NpSbS in P4/nmm | r2SCAN meta-GGA | calculated E$_g$ 0.0 eV
SrCaS2O8 in R-3, -1.6% uniaxial strain along [0001] | HSE12 | calculated E$_g$ 8.7 eV
C$_4$H$_4$TlI$_3$N$_2$ in P$\bar{1}$, uniaxially strained by +1.5% along [010], zero transverse strain | N12 | calculated E$_g$ 1.8 eV
LiAgIn$_2$Se$_4$ in I$\bar{4}$ | HSE06 hybrid DFT | calculated E$_g$ 1.8 eV
RbMnTe$_2$ in I$\bar{4}$m2 | HSE06 hybrid DFT | calculated E$_g$ 0.0 eV
ordered Bi$_2$S$_{0.5}$Se$_{0.5}$Te$_2$ in Cm | r²SCAN+rVV10 | calculated E$_g$ 0.9 eV
CaRuO4 in I41/amd | mBEEF | calculated E$_g$ 1.1 eV
CuO$_2$F in C222$_1$ | HSE06+D3(BJ) (remark: doubtful) | calculated E$_g$ 0.4 eV
IrSeF in P3m1 | HSE06+D3 | calculated E$_g$ 2.2 eV
ramsdellite TiO2 in Pnma, -1.2% uniaxial strain along [001] | SCAN0 | calculated E$_g$ 5.2 eV; vs measured: unstrained TiO2 (anatase, I41/amd): band gap 3.2 eV
CN in Pnnm, at 8 GPa | HSE12s (remark: doubtful: the k-points may have missed a band edge, or a crossing of bands) | calculated E$_g$ 5.8 eV
C$_6$H$_3$I$_2$NSe$_3$ in P$\bar{1}$ | DFT (PBEsol) | calculated E$_g$ 0.4 eV
CaLaPt$_2$Si$_4$ in Amm2 | HSE12 | calculated E$_g$ 0.0 eV
Ga3Al5As8 in P1 | HSE06@PBE | calculated E$_g$ 2.1 eV
C3H5AuFAs in P21/m | r²SCAN+D3(BJ) | calculated E$_g$ 0.0 eV
B20 CrSi, uniaxially strained by -3% along [110] | DFT (PBEsol) | calculated E$_g$ 0.0 eV; vs measured: unstrained CrSi (P213): band gap 0 eV (metallic, no gap)
TiNb15 in Pm-3m, +2.4% biaxial strain in the (110) plane, other dimensions held | MS1 | calculated E$_g$ 0.0 eV
K$_3$Tl$_2$Br$_5$ in I4/mmm | HSEsol | calculated E$_g$ 3.3 eV
PbZnTe2 in R3m, -2% biaxial strain in the (0001) plane | SG4 | calculated E$_g$ 0.7 eV
La$_2$Au$_2$CuPt$_3$ in Cm, under biaxial strain of +2.4% in the (001) plane | r2SCAN meta-GGA | calculated E$_g$ 0.0 eV
Pt$_2$Mg$_3$ in P$\bar{3}$m1 | DFT (PBEsol) | calculated E$_g$ 0.0 eV
Rb$_2$CrCl$_2$Br$_2$ in I4/mmm, magnetic moments reversed on every other (001) plane | r2SCAN meta-GGA | calculated E$_g$ 0.0 eV
Pt$_2$B in Pnnm, at 16 GPa | HSE06 hybrid DFT | calculated E$_g$ 0.0 eV
AuBe5-type UNi$_5$, under biaxial strain of +4.5% in the (111) plane | r2SCAN meta-GGA | calculated E$_g$ 0.0 eV